Crystal; Symmetry; System; Functional; Remark; Result
rhombohedral Zr₂Ir₃AlGe(01-15) surface; R3m, rhombohedral; -; GGA-PBEsol; may be polar; surface energy 2.1 J/m2
Co2AlSi3; Pn-3m; (211) surface, no spin; r²SCAN; -; surface energy 2.0 J/m2
monoclinic Y₂WC₂(10-1) surface; C2/c, monoclinic; -; r²SCAN; -; surface energy 1.5 J/m2
triclinic C₈P₄N₁₂S₈; P-1, triclinic; -; r²SCAN+rVV10; -; "shear modulus 4 GPa; Young's modulus 12 GPa"
rhombohedral TiGeF₆; R3, rhombohedral; -; HSE06; -; "calculated least direct gap 5.06 eV; calculated band gap with spin-orbit coupling 5.01 eV"
monoclinic Li₂₂Be₁₀O₂₁; C2, monoclinic; -; r²SCAN; -; volume 8 Å³/atom
trigonal Sr₃Th₂Sn₂As₆; P-3m1, trigonal; -; HSEsol; -; "density 6.43 g/cm³; energy above competing phases 23 meV/atom"
ScZrTe2; P-3m1; -; r²SCAN; -; "shear modulus 49 GPa; Young's modulus 121 GPa"
cubic ScZr₆TaN₈; Fm-3m, cubic; -; GGA-PBEsol; -; volume 12 Å³/atom
monoclinic RbGaGe₄Se₁₀; Pc, monoclinic; -; r²SCAN+rVV10; -; "density 4.16 g/cm³; energy above competing phases 41 meV/atom; cohesive energy 3.43 eV/atom"
BaZrP2; R-3m; -; GGA-PBEsol; -; "density 5.06 g/cm³; energy above competing phases 75 meV/atom; states at Fermi level 0.19 per eV per atom"
orthorhombic Ni₃Sn₂Sb; Immm, orthorhombic; -; r²SCAN; -; net magnetic moment 0.0 μB/atom